First-principles data

r2SCAN run on PbCrF6 in R-3 finished: V/N = 14.8 Å^3/atom
PBEsol run on TiSiC2 in R3m, at p = 12 GPa finished: ΔV/V = -5.530 %